Calculated properties

| formula | symmetry | theory | result |
|---|---|---|---|
| triclinic YCuMo₂O₈ | P1, No. 1 | r2SCAN | electron DOS mass m_de 2.7 m_e; effective density of states in the conduction band at 300 K 1.1e+20 cm^-3; E_CB2 − E_CB1 0.53 eV; effective mass (holes) 3.6 m_e; valence-band density-of-states effective mass 3.4 m_e; effective DOS N_v (T = 300 K) 1.6e+20 cm^-3 |
| monoclinic PSe | C2/m, No. 12 | r2SCAN+rVV10 | electron DOS mass m_de 0.44 m_e; effective density of states in the conduction band at 300 K 7.3e+18 cm^-3; E_CB2 − E_CB1 0.51 eV; effective mass (holes) 0.74 m_e; valence-band density-of-states effective mass 1.2 m_e; effective DOS N_v (T = 300 K) 3.3e+19 cm^-3 |
| monoclinic KCaCrO₄ | P2₁/m, No. 11 | r2SCAN+U | electron DOS mass m_de 3.0 m_e; effective density of states in the conduction band at 300 K 1.3e+20 cm^-3; energy of the next same-spin conduction band above the lowest conduction band 0.17 eV; absolute energy difference between the majority- and minority-spin conduction band edges 0.81 eV; effective mass (holes) 11 m_e; valence-band density-of-states effective mass 8.1 m_e |
| wurtz-stannite Li₂CdSiS₄ | - | r2SCAN | electron DOS mass m_de 0.34 m_e; effective density of states in the conduction band at 300 K 4.9e+18 cm^-3; E_CB2 − E_CB1 0.50 eV; effective mass (holes) 1.7 m_e; valence-band density-of-states effective mass 3.0 m_e; effective DOS N_v (T = 300 K) 1.3e+20 cm^-3 |